Relaxed structures from a DFT study of Ir(cyclo[CH2CHCHCHCHCH]) adsorbed on Ir(100)

They can include metastable forms and reference structures, such as a clean host or a free molecule. Learned potentials proposed many of the starting structures, and made any amorphous part.

A slab (C6H7Ir81), relaxed in rev-vdW-DF2 with the first 48 atoms held:
94
Lattice="10.9144 0 0 0 10.9144 0 0 0 25" pbc="T T F"
Ir 0 0 6
Ir 2.729 0 6
Ir 5.457 0 6
Ir 8.186 0 6
Ir 0 2.729 6
Ir 2.729 2.729 6
Ir 5.457 2.729 6
Ir 8.186 2.729 6
Ir 0 5.457 6
Ir 2.729 5.457 6
Ir 5.457 5.457 6
Ir 8.186 5.457 6
Ir 0 8.186 6
Ir 2.729 8.186 6
Ir 5.457 8.186 6
Ir 8.186 8.186 6
Ir 1.364 1.364 7.929
Ir 4.093 1.364 7.929
Ir 6.822 1.364 7.929
Ir 9.55 1.364 7.929
Ir 1.364 4.093 7.929
Ir 4.093 4.093 7.929
Ir 6.822 4.093 7.929
Ir 9.55 4.093 7.929
Ir 1.364 6.822 7.929
Ir 4.093 6.822 7.929
Ir 6.822 6.822 7.929
Ir 9.55 6.822 7.929
Ir 1.364 9.55 7.929
Ir 4.093 9.55 7.929
Ir 6.822 9.55 7.929
Ir 9.55 9.55 7.929
Ir 0 0 9.859
Ir 2.729 0 9.859
Ir 5.457 0 9.859
Ir 8.186 0 9.859
Ir 0 2.729 9.859
Ir 2.729 2.729 9.859
Ir 5.457 2.729 9.859
Ir 8.186 2.729 9.859
Ir 0 5.457 9.859
Ir 2.729 5.457 9.859
Ir 5.457 5.457 9.859
Ir 8.186 5.457 9.859
Ir 0 8.186 9.859
Ir 2.729 8.186 9.859
Ir 5.457 8.186 9.859
Ir 8.186 8.186 9.859
Ir 1.363 1.357 11.823
Ir 4.079 1.366 11.834
Ir 6.825 1.369 11.828
Ir 9.556 1.36 11.824
Ir 1.355 4.1 11.801
Ir 4.103 4.084 11.83
Ir 6.808 4.08 11.836
Ir 9.532 4.106 11.794
Ir 1.355 6.821 11.811
Ir 4.099 6.815 11.801
Ir 6.828 6.812 11.807
Ir 9.552 6.823 11.812
Ir 6.829 9.545 11.815
Ir 9.559 9.548 11.814
Ir 1.374 9.556 11.835
Ir 4.089 9.553 11.831
Ir 8.197 2.736 13.639
Ir 2.727 5.466 13.621
Ir 5.46 5.465 13.648
Ir 8.183 5.458 13.636
Ir 10.906 5.454 13.633
Ir 2.734 8.146 13.63
Ir 5.471 8.155 13.629
Ir 8.187 8.184 13.635
Ir 10.91 8.185 13.637
Ir 5.478 10.911 13.642
Ir 8.211 10.908 13.636
Ir 5.411 2.693 13.738
Ir 10.868 2.742 13.689
Ir 2.706 2.796 13.655
Ir 10.911 10.905 13.697
Ir 2.793 10.794 13.843
Ir 1.502 1.541 15.368
C 5.082 0.42 15.681
C 5.168 1.914 15.79
C 3.757 10.664 15.851
H 3.849 9.585 16.024
H 6.184 2.198 16.108
H 5.907 10.799 16.181
H 3.92 3.608 16.418
C 2.753 0.406 16.706
C 4.143 2.576 16.727
C 2.86 1.803 16.996
H 2.101 10.67 17.3
H 4.645 2.67 17.715
H 2.301 2.178 17.863

A slab (C6H7Ir81), relaxed in rev-vdW-DF2 with the first 48 atoms held:
94
Lattice="10.9144 0 0 0 10.9144 0 0 0 25" pbc="T T F"
Ir 0 0 6
Ir 2.729 0 6
Ir 5.457 0 6
Ir 8.186 0 6
Ir 0 2.729 6
Ir 2.729 2.729 6
Ir 5.457 2.729 6
Ir 8.186 2.729 6
Ir 0 5.457 6
Ir 2.729 5.457 6
Ir 5.457 5.457 6
Ir 8.186 5.457 6
Ir 0 8.186 6
Ir 2.729 8.186 6
Ir 5.457 8.186 6
Ir 8.186 8.186 6
Ir 1.364 1.364 7.929
Ir 4.093 1.364 7.929
Ir 6.822 1.364 7.929
Ir 9.55 1.364 7.929
Ir 1.364 4.093 7.929
Ir 4.093 4.093 7.929
Ir 6.822 4.093 7.929
Ir 9.55 4.093 7.929
Ir 1.364 6.822 7.929
Ir 4.093 6.822 7.929
Ir 6.822 6.822 7.929
Ir 9.55 6.822 7.929
Ir 1.364 9.55 7.929
Ir 4.093 9.55 7.929
Ir 6.822 9.55 7.929
Ir 9.55 9.55 7.929
Ir 0 0 9.859
Ir 2.729 0 9.859
Ir 5.457 0 9.859
Ir 8.186 0 9.859
Ir 0 2.729 9.859
Ir 2.729 2.729 9.859
Ir 5.457 2.729 9.859
Ir 8.186 2.729 9.859
Ir 0 5.457 9.859
Ir 2.729 5.457 9.859
Ir 5.457 5.457 9.859
Ir 8.186 5.457 9.859
Ir 0 8.186 9.859
Ir 2.729 8.186 9.859
Ir 5.457 8.186 9.859
Ir 8.186 8.186 9.859
Ir 1.357 1.356 11.807
Ir 4.094 1.372 11.831
Ir 6.83 1.355 11.807
Ir 9.55 1.364 11.819
Ir 1.37 4.09 11.83
Ir 4.091 4.096 11.818
Ir 6.814 4.091 11.831
Ir 9.549 4.093 11.826
Ir 1.36 6.826 11.811
Ir 4.096 6.816 11.829
Ir 6.831 6.83 11.806
Ir 9.551 6.822 11.82
Ir 9.551 9.55 11.819
Ir 1.363 9.55 11.82
Ir 4.093 9.552 11.826
Ir 6.822 9.55 11.819
Ir 0 0.001 13.641
Ir 2.724 0.005 13.638
Ir 5.462 0.003 13.638
Ir 8.186 0 13.641
Ir 0.002 2.724 13.638
Ir 8.183 2.724 13.638
Ir -0.001 5.46 13.638
Ir 8.181 5.462 13.637
Ir 0 8.186 13.642
Ir 2.726 8.187 13.638
Ir 5.462 8.184 13.637
Ir 8.185 8.186 13.641
Ir 2.725 2.729 13.687
Ir 5.463 2.723 13.689
Ir 2.71 5.479 13.679
Ir 5.46 5.462 13.683
Ir 4.116 4.068 15.46
H 3.518 1.641 16.933
H 6.613 4.478 16.884
H 4.969 6.368 17.037
C 3.838 2.664 17.142
H 1.781 3.449 17.077
C 5.57 4.253 17.117
C 2.838 3.679 17.22
C 4.649 5.337 17.2
C 3.254 5.045 17.309
H 2.518 5.849 17.291
H 5.907 2.149 17.407
C 5.203 2.923 17.743
H 5.209 2.934 18.852

A slab (C6H7Ir81), relaxed in rev-vdW-DF2 with the first 48 atoms held:
94
Lattice="10.9144 0 0 0 10.9144 0 0 0 25" pbc="T T F"
Ir 0 0 6
Ir 2.729 0 6
Ir 5.457 0 6
Ir 8.186 0 6
Ir 0 2.729 6
Ir 2.729 2.729 6
Ir 5.457 2.729 6
Ir 8.186 2.729 6
Ir 0 5.457 6
Ir 2.729 5.457 6
Ir 5.457 5.457 6
Ir 8.186 5.457 6
Ir 0 8.186 6
Ir 2.729 8.186 6
Ir 5.457 8.186 6
Ir 8.186 8.186 6
Ir 1.364 1.364 7.929
Ir 4.093 1.364 7.929
Ir 6.822 1.364 7.929
Ir 9.55 1.364 7.929
Ir 1.364 4.093 7.929
Ir 4.093 4.093 7.929
Ir 6.822 4.093 7.929
Ir 9.55 4.093 7.929
Ir 1.364 6.822 7.929
Ir 4.093 6.822 7.929
Ir 6.822 6.822 7.929
Ir 9.55 6.822 7.929
Ir 1.364 9.55 7.929
Ir 4.093 9.55 7.929
Ir 6.822 9.55 7.929
Ir 9.55 9.55 7.929
Ir 0 0 9.859
Ir 2.729 0 9.859
Ir 5.457 0 9.859
Ir 8.186 0 9.859
Ir 0 2.729 9.859
Ir 2.729 2.729 9.859
Ir 5.457 2.729 9.859
Ir 8.186 2.729 9.859
Ir 0 5.457 9.859
Ir 2.729 5.457 9.859
Ir 5.457 5.457 9.859
Ir 8.186 5.457 9.859
Ir 0 8.186 9.859
Ir 2.729 8.186 9.859
Ir 5.457 8.186 9.859
Ir 8.186 8.186 9.859
Ir 1.355 1.353 11.841
Ir 4.085 1.37 11.807
Ir 6.808 1.369 11.805
Ir 9.558 1.37 11.82
Ir 1.367 4.082 11.809
Ir 4.089 4.093 11.802
Ir 6.805 4.1 11.795
Ir 9.547 4.091 11.808
Ir 1.361 6.82 11.817
Ir 4.099 6.818 11.806
Ir 6.827 6.829 11.825
Ir 9.543 6.822 11.847
Ir 4.098 9.549 11.798
Ir 6.84 9.548 11.837
Ir 9.557 9.547 11.846
Ir 1.351 9.55 11.839
Ir 5.447 0.002 13.63
Ir 2.731 2.733 13.634
Ir 5.446 2.738 13.627
Ir 0.012 5.409 13.624
Ir 8.167 5.436 13.63
Ir 2.734 5.454 13.635
Ir 5.45 5.459 13.635
Ir 2.77 8.175 13.624
Ir 5.447 8.185 13.638
Ir 2.762 10.907 13.637
Ir 8.156 0.028 13.652
Ir 0.031 2.748 13.703
Ir 8.118 2.764 13.68
Ir 0.055 8.138 13.718
Ir 8.173 8.219 13.737
Ir 0.057 10.837 13.819
Ir 9.501 1.479 15.343
C 9.883 7.796 15.776
C 0.161 8.589 15.823
C 8.552 8.395 15.854
C 0.066 10.062 15.909
H 9.971 6.722 15.959
H 7.8 7.699 16.249
H 1.071 8.119 16.208
H 0.982 10.521 16.3
H 7.57 10.246 16.463
C 9.722 10.65 16.453
C 8.52 9.715 16.631
H 9.923 0.305 17.392
H 8.503 9.419 17.703

A slab (C6H7Ir81), relaxed in rev-vdW-DF2 with the first 48 atoms held:
94
Lattice="10.9144 0 0 0 10.9144 0 0 0 25" pbc="T T F"
Ir 0 0 6
Ir 2.729 0 6
Ir 5.457 0 6
Ir 8.186 0 6
Ir 0 2.729 6
Ir 2.729 2.729 6
Ir 5.457 2.729 6
Ir 8.186 2.729 6
Ir 0 5.457 6
Ir 2.729 5.457 6
Ir 5.457 5.457 6
Ir 8.186 5.457 6
Ir 0 8.186 6
Ir 2.729 8.186 6
Ir 5.457 8.186 6
Ir 8.186 8.186 6
Ir 1.364 1.364 7.929
Ir 4.093 1.364 7.929
Ir 6.822 1.364 7.929
Ir 9.55 1.364 7.929
Ir 1.364 4.093 7.929
Ir 4.093 4.093 7.929
Ir 6.822 4.093 7.929
Ir 9.55 4.093 7.929
Ir 1.364 6.822 7.929
Ir 4.093 6.822 7.929
Ir 6.822 6.822 7.929
Ir 9.55 6.822 7.929
Ir 1.364 9.55 7.929
Ir 4.093 9.55 7.929
Ir 6.822 9.55 7.929
Ir 9.55 9.55 7.929
Ir 0 0 9.859
Ir 2.729 0 9.859
Ir 5.457 0 9.859
Ir 8.186 0 9.859
Ir 0 2.729 9.859
Ir 2.729 2.729 9.859
Ir 5.457 2.729 9.859
Ir 8.186 2.729 9.859
Ir 0 5.457 9.859
Ir 2.729 5.457 9.859
Ir 5.457 5.457 9.859
Ir 8.186 5.457 9.859
Ir 0 8.186 9.859
Ir 2.729 8.186 9.859
Ir 5.457 8.186 9.859
Ir 8.186 8.186 9.859
Ir 1.366 1.371 11.823
Ir 4.087 1.369 11.824
Ir 6.819 1.36 11.829
Ir 9.564 1.362 11.834
Ir 1.355 4.087 11.835
Ir 4.084 4.095 11.814
Ir 6.815 4.098 11.815
Ir 9.554 4.089 11.831
Ir 1.373 6.822 11.811
Ir 4.092 6.82 11.812
Ir 6.816 6.831 11.807
Ir 9.544 6.828 11.801
Ir 1.373 9.543 11.801
Ir 4.111 9.537 11.794
Ir 6.835 9.563 11.836
Ir 9.54 9.559 11.829
Ir 5.433 2.735 13.636
Ir 8.165 2.733 13.643
Ir 2.733 5.457 13.637
Ir 5.456 5.459 13.635
Ir 8.172 5.488 13.629
Ir 10.909 5.497 13.629
Ir 0.002 8.177 13.621
Ir 2.738 8.189 13.632
Ir 5.46 8.184 13.636
Ir 8.184 8.178 13.648
Ir 5.446 10.907 13.639
Ir 8.232 0.035 13.738
Ir 2.733 2.737 13.697
Ir 0.022 10.846 13.655
Ir 2.776 10.901 13.688
Ir 10.853 2.848 13.843
Ir 1.228 1.183 15.368
C 8.567 2.311 15.682
C 8.477 0.817 15.79
C 9.894 2.978 15.854
H 9.804 4.057 16.027
H 7.46 0.537 16.108
H 7.745 2.849 16.183
H 9.716 10.033 16.425
C 9.499 0.153 16.729
C 10.896 2.318 16.708
C 10.786 0.919 16.996
H 0.635 2.965 17.304
H 8.997 0.066 17.718
H 0.429 0.541 17.863

A slab (C6H7Ir81), relaxed in rev-vdW-DF2 with the first 48 atoms held:
94
Lattice="10.9144 0 0 0 10.9144 0 0 0 25" pbc="T T F"
Ir 0 0 6
Ir 2.729 0 6
Ir 5.457 0 6
Ir 8.186 0 6
Ir 0 2.729 6
Ir 2.729 2.729 6
Ir 5.457 2.729 6
Ir 8.186 2.729 6
Ir 0 5.457 6
Ir 2.729 5.457 6
Ir 5.457 5.457 6
Ir 8.186 5.457 6
Ir 0 8.186 6
Ir 2.729 8.186 6
Ir 5.457 8.186 6
Ir 8.186 8.186 6
Ir 1.364 1.364 7.929
Ir 4.093 1.364 7.929
Ir 6.822 1.364 7.929
Ir 9.55 1.364 7.929
Ir 1.364 4.093 7.929
Ir 4.093 4.093 7.929
Ir 6.822 4.093 7.929
Ir 9.55 4.093 7.929
Ir 1.364 6.822 7.929
Ir 4.093 6.822 7.929
Ir 6.822 6.822 7.929
Ir 9.55 6.822 7.929
Ir 1.364 9.55 7.929
Ir 4.093 9.55 7.929
Ir 6.822 9.55 7.929
Ir 9.55 9.55 7.929
Ir 0 0 9.859
Ir 2.729 0 9.859
Ir 5.457 0 9.859
Ir 8.186 0 9.859
Ir 0 2.729 9.859
Ir 2.729 2.729 9.859
Ir 5.457 2.729 9.859
Ir 8.186 2.729 9.859
Ir 0 5.457 9.859
Ir 2.729 5.457 9.859
Ir 5.457 5.457 9.859
Ir 8.186 5.457 9.859
Ir 0 8.186 9.859
Ir 2.729 8.186 9.859
Ir 5.457 8.186 9.859
Ir 8.186 8.186 9.859
Ir 1.368 1.361 11.813
Ir 4.091 1.362 11.814
Ir 6.806 1.367 11.803
Ir 9.562 1.365 11.795
Ir 1.362 4.1 11.826
Ir 4.091 4.084 11.805
Ir 6.816 4.082 11.801
Ir 9.562 4.094 11.823
Ir 4.094 6.823 11.831
Ir 6.819 6.824 11.811
Ir 1.345 9.532 11.838
Ir 9.554 9.541 11.823
Ir 4.089 9.552 11.812
Ir 6.822 9.561 11.803
Ir 1.346 6.822 11.866
Ir 9.547 6.819 11.852
Ir 2.726 0.001 13.639
Ir 5.45 0.004 13.635
Ir 8.185 0.036 13.62
Ir 10.912 0.025 13.638
Ir 0.006 2.708 13.638
Ir 2.729 2.726 13.637
Ir 5.45 2.732 13.636
Ir 8.186 2.704 13.616
Ir 2.756 5.441 13.637
Ir 2.749 8.198 13.643
Ir 8.168 5.343 13.654
Ir 10.891 5.425 13.729
Ir 5.461 5.474 13.702
Ir 5.446 8.198 13.684
Ir 8.147 8.323 13.679
Ir 10.883 8.211 13.787
Ir 7.18 6.759 15.363
C 0.286 7.141 15.807
C 10.857 5.714 15.863
C 10.197 8.151 15.94
H 1.33 7.413 15.991
H 0.805 5.097 16.152
H 10.524 9.147 16.253
H 9.208 4.405 16.439
C 8.853 7.784 16.459
C 9.652 5.364 16.747
C 8.587 6.441 16.902
H 8.323 8.615 16.938
H 10.06 5.186 17.765
H 7.986 6.335 17.818
